Simulation summary

A defect pair of the Be interstitial and a B dopant on a Ga site in wurtzite GaN (charge 0, C1 but nearly Cs symmetry, local vibrational mode: the 3rd highest of 13) was studied in DFT-r2SCAN, where its KE(defect Be)/KE(mode) equals 0.66, its fractional contribution to the kinetic energy of the mode from one nitrogen atom located 1.43 Å from the defect boron equals 0.21, its fractional contribution to the kinetic energy of the mode from one nitrogen atom located 1.65 Å from the defect beryllium equals 0.06, its KE(defect B)/KE(mode) equals 0.03 and its angle between the c axis and the displacement of the defect Be atom equals 85 deg. Within DFT-r2SCAN, a defect pair of a S dopant on an As site and a N dopant on an As site in zinc-blende GaAs (charge +1, Cs symmetry, local vibrational mode: the 3rd highest of 3) (remark: the cell may be too small) is found to have a KE(defect N)/KE(mode) of 0.94 and a displacement angle θ relative to ⟨111⟩ (defect N) of 1 deg. Mg on In's site next to P on In's site in zinc-blende InP (F-43m) (charge -1, C1 symmetry, local vibrational mode: the 4th highest of 14 found about its light atoms) was studied in DFT-r2SCAN (remark: further local modes may be missing; may lie within the host's longitudinal optical band), where its KE(defect Mg)/KE(mode) equals 0.30, its squared amplitude of the normalised mass-weighted eigenvector on a P atom 2.51 Å from the defect Mg, larger of 2 such values equals 0.18, its fraction of the mode's kinetic energy on a P atom 2.51 Å from the defect's Mg atom (smaller fraction of 2 such atoms) equals 0.13, its mode KE fraction on one P (2.56 Å from defect Mg) equals 0.12, its squared amplitude of the normalized mass-weighted eigenvector on a P atom close to the defect equals 0.03 and its displacement angle θ relative to ⟨100⟩ (defect Mg) equals 14 deg. Within DFT-r2SCAN, a defect pair of a Te dopant on a P site and a N dopant on a P site in zinc-blende GaP (F-43m) (charge +1, Cs symmetry, local vibrational mode: the 3rd highest of 3) is found to have a KE(defect N)/KE(mode) of 0.92, a mode KE fraction on one Ga (2.07 Å from defect N) of 0.02 and a displacement angle θ relative to ⟨111⟩ (defect N) of 9 deg. Within DFT-r2SCAN, B on Ge's site next to P on Si's site in zinc-blende SiGe (F-43m) (an ordered alloy, charge 0, C3v symmetry, local vibrational mode: the 4th highest of 5, 2-fold degenerate, in a phonon gap) is found to have a KE(defect P)/KE(mode) of 0.14, a mode KE fraction on one Si at 2.12 Å from defect B (max. of 3 values) of 0.13, a kinetic energy fraction of the mode localized on the 2nd largest contributor of the 3 Si neighbors at 2.12 Å from the defect B of 0.13, a 3rd highest kinetic energy distribution (KED) fraction among the 3 silicon atoms 2.12 Å from the defect's boron of 0.13 and a KE(defect B)/KE(mode) of 0.12. Al on Ge's site next to N on Ge's site in diamond-cubic Ge (Fd-3m) (at the measured lattice, charge 0, C3v symmetry, local vibrational mode: the 4th highest of 4) was studied in DFT-r2SCAN, where its kinetic energy fraction of the mode localized on the 2nd largest contributor of the 3 Ge neighbors at 2.13 Å from the defect N equals 0.04, its 3rd highest kinetic energy distribution (KED) fraction among the 3 germanium atoms 2.13 Å from the defect's nitrogen equals 0.04 and its displacement angle θ relative to ⟨111⟩ (defect Al) equals 0 deg. A defect pair of an In dopant on a Zn site and an Al dopant on a Zn site in zinc-blende ZnSe (charge 0, Cs symmetry, local vibrational mode: the 2nd highest of 3) was studied in DFT-r2SCAN, where its KE(defect Al)/KE(mode) equals 0.81, its squared amplitude of the normalised mass-weighted eigenvector on a Se atom 2.46 Å from the defect Al, larger of 2 such values equals 0.07, its fraction of the mode's kinetic energy on a Se atom 2.46 Å from the defect's Al atom (smaller fraction of 2 such atoms) equals 0.07 and its displacement angle θ relative to ⟨110⟩ (defect Al) equals 0 deg. B on Al's site next to Si on Al's site in wurtzite AlN (P63mc) (charge 0, C1 symmetry, local vibrational mode: the 3rd highest of 3, mostly of atoms other than the defect's B and Si, in a phonon gap) was studied in DFT-r2SCAN, where its fractional contribution to the kinetic energy of the mode from one nitrogen atom located 1.79 Å from the defect silicon equals 0.02. Within DFT-r2SCAN, a defect pair of a La vacancy and a N dopant on an O site in hexagonal La2O3 (P-3m1) (charge +1, at a 4-fold site of O, C1 symmetry, local vibrational mode: the 2nd highest of 3, an asymmetric O-N-O stretch) is found to have a KE(defect N)/KE(mode) of 0.60, a fractional contribution to the kinetic energy of the mode from one oxygen atom located 1.38 Å from the defect nitrogen of 0.19, a fractional contribution to the kinetic energy of the mode from one oxygen atom located 1.36 Å from the defect nitrogen of 0.18 and an angle between the c axis and the displacement of the defect N atom of 47 deg. A defect pair of an O vacancy and a N dopant on an O site in cubic Y2O3 (charge +1, C1 symmetry, local vibrational mode: the only one, mainly a stretch of Y-N) was studied in DFT-r2SCAN, where its KE(defect N)/KE(mode) equals 0.74, its mode KE fraction on one Y (2.17 Å from defect N) equals 0.03 and its displacement angle θ relative to ⟨111⟩ (defect N) equals 27 deg. Within DFT-r2SCAN, a defect pair of a Zr vacancy and a P dopant on a Si site in zircon-type ZrSiO4 (charge -1, C1 symmetry, local vibrational mode: the highest of 3 found about its light atoms, mainly a stretch of O-P) is found to have a fractional contribution to the kinetic energy of the mode from one oxygen atom located 1.50 Å from the defect phosphorus of 0.50, a KE(defect P)/KE(mode) of 0.31, a fractional contribution to the kinetic energy of the mode from one oxygen atom located 1.52 Å from the defect phosphorus of 0.02 and an angle between the c axis and the displacement of the defect P atom of 66 deg. Within DFT-r2SCAN, a defect pair of interstitial O and a Mo dopant on an In site in bixbyite In2O3 (Ia-3) (charge +1, C1 symmetry, local vibrational mode: the 4th highest of 6, mostly of atoms other than the defect's O) is found to have a mode kinetic energy fraction on O at 2.31 Å from the defect's O of 0.29, a mode kinetic energy fraction on O at 2.58 Å from the defect's O of 0.22, a KE(defect O)/KE(mode) of 0.08, a mode kinetic energy fraction on O at 2.40 Å from the defect's O of 0.06, a squared amplitude of the normalized mass-weighted eigenvector on an O atom close to the defect of 0.05 and a mode kinetic energy fraction on O at 2.50 Å from the defect's O of 0.03. Within DFT-r2SCAN, a defect pair of a Si dopant on a Zr site and a Mg dopant on a Zr site in monoclinic ZrO2 (charge -2, C1 symmetry, local vibrational mode: the 3rd highest of 3, mainly a stretch of O-Si) (remark: the structure may be metastable in r2SCAN) is found to have a fractional contribution to the kinetic energy of the mode from one oxygen atom located 1.65 Å from the defect silicon of 0.52, a fractional contribution to the kinetic energy of the mode from one oxygen atom located 1.64 Å from the defect silicon of 0.20, a KE(defect Si)/KE(mode) of 0.19 and a fractional contribution to the kinetic energy of the mode from one oxygen atom located 1.72 Å from the defect silicon of 0.02. A defect pair of a P dopant on a Ge site and an Al dopant on a Ge site in alpha-quartz GeO2 (charge 0, C1 symmetry, local vibrational mode: the 11th highest of 12, in a phonon gap) was studied in DFT-r2SCAN (remark: may lie within the host's longitudinal optical band), where its fractional contribution to the kinetic energy of the mode from one oxygen atom located 1.55 Å from the defect phosphorus equals 0.04. Within DFT-r2SCAN, a N dopant on a S site in sphalerite (ZnS) (charge -1, Td symmetry, local vibrational mode: the highest of 2, 3-fold degenerate) is found to have a KE(defect N)/KE(mode) of 0.91, a mode KE fraction on one Zn at 1.96 Å from defect N (max. of 3 values) of 0.02, a kinetic energy fraction of the mode localized on the 2nd largest contributor of the 3 Zn neighbors at 1.96 Å from the defect N of 0.02 and a 3rd highest kinetic energy distribution (KED) fraction among the 3 zinc atoms 1.96 Å from the defect's nitrogen of 0.02. Within DFT-r2SCAN, a defect pair of a Si dopant on a B site and a C dopant on an As site in cubic BAs (F-43m) (charge 0, C3v symmetry, local vibrational mode: the 8th highest of 9, 2-fold degenerate, in a phonon gap) is found to have a KE(defect C)/KE(mode) of 0.25, a KE(defect Si)/KE(mode) of 0.24, a mode KE fraction on one B at 1.72 Å from defect C (max. of 3 values) of 0.10, a kinetic energy fraction of the mode localized on the 2nd largest contributor of the 3 B neighbors at 1.72 Å from the defect C of 0.10, a 3rd highest kinetic energy distribution (KED) fraction among the 3 boron atoms 1.72 Å from the defect's carbon of 0.10 and a fraction of the mode's kinetic energy on an As atom 2.33 Å from the defect's Si (largest fraction among 3 such atoms) of 0.03. A defect pair of a Ta dopant on a Hf site and a Si dopant on a Hf site in HfZrO4 (Pc) (polar orthorhombic phase, Hf and Zr in alternate (001) planes, charge +1, C1 symmetry, local vibrational mode: the 3rd highest of 3) was studied in DFT-r2SCAN (remark: may lie within the host's longitudinal optical band), where its KE(defect Si)/KE(mode) equals 0.37, its fractional contribution to the kinetic energy of the mode from one oxygen atom located 1.68 Å from the defect silicon equals 0.26, its fractional contribution to the kinetic energy of the mode from one oxygen atom located 1.69 Å from the defect silicon equals 0.13 and its fractional contribution to the kinetic energy of the mode from one oxygen atom located 1.67 Å from the defect silicon equals 0.05. Within DFT-r2SCAN, a defect pair of the O interstitial and interstitial C in 4H-SiC (4H polytype, charge -1, Cs symmetry, local vibrational mode: the 5th highest of 5 found about its light atoms, in a phonon gap) is found to have a squared amplitude of the normalised mass-weighted eigenvector on a Si atom 1.83 Å from the defect C, larger of 2 such values of 0.03 and a fraction of the mode's kinetic energy on a Si atom 1.83 Å from the defect's C atom (smaller fraction of 2 such atoms) of 0.03. A defect pair of a N dopant on a S site and a Cl dopant on a S site in 2H-MoS2 (2H polytype, at the measured lattice, charge -1, Cs symmetry, local vibrational mode: the highest of 4) was studied in DFT-r2SCAN, where its KE(defect N)/KE(mode) equals 0.93, its mode KE fraction on one Mo (1.96 Å from defect N) equals 0.04 and its angle between the c axis and the displacement of the defect N atom equals 85 deg. The N interstitial in diamond (C) (charge 0, C2v symmetry, local vibrational mode: the highest of 2, mainly a stretch of C-N) was studied in DFT-r2SCAN, where its mode KE fraction on one C (1.27 Å from defect N) equals 0.52, its KE(defect N)/KE(mode) equals 0.47 and its displacement angle θ relative to ⟨100⟩ (defect N) equals 1 deg. C on S's site next to C on S's site in 2H-WS2 (P63/mmc) (2H polytype, at the measured lattice, charge -2, D3h symmetry, local vibrational mode: the highest of 5, shared by the defect's C and C, 2-fold degenerate) was studied in DFT-r2SCAN, where its KE(C)/KE(mode) for one of the defect's two C atoms equals 0.52 and its proportion of the vibrational mode's kinetic energy carried by the other atom of the defect's C pair equals 0.43. N on O's site next to a vacancy of Zn in wurtzite ZnO (P63mc) (charge -2, Cs symmetry, local vibrational mode: the 2nd highest of 3, mainly a stretch of Zn-N) was studied in DFT-r2SCAN, where its KE(defect N)/KE(mode) equals 0.85, its mode KE fraction on one Zn (1.91 Å from defect N) equals 0.06 and its angle between the c axis and the displacement of the defect N atom equals 21 deg. Within DFT-r2SCAN, a defect pair of a La dopant on a Hf site and a C dopant on an O site in o-HfO2 (Pca21) (charge +1, at a 4-fold site of O, C1 symmetry, local vibrational mode: the only one) is found to have a KE(defect C)/KE(mode) of 0.66, a fractional contribution to the kinetic energy of the mode from one oxygen atom located 1.51 Å from the defect carbon of 0.15 and a fractional contribution to the kinetic energy of the mode from one oxygen atom located 1.50 Å from the defect carbon of 0.14. Within DFT-r2SCAN, a defect pair of a Si dopant on an Al site and a Ge dopant on an Al site in alpha-Al2O3 (charge -2, C3 symmetry, local vibrational mode: the highest of 2, 2-fold degenerate) is found to have a KE(defect Si)/KE(mode) of 0.36, a fraction of the mode's kinetic energy on an O atom 1.63 Å from the defect's Si (largest fraction among 3 such atoms) of 0.18, a mode kinetic energy fraction on O at 1.63 Å from the defect Si atom (2nd highest value among 3 such neighbors) of 0.18 and a kinetic energy distribution (KED) fraction for the 3rd most contributing of 3 O atoms located 1.63 Å from the defect Si of 0.18.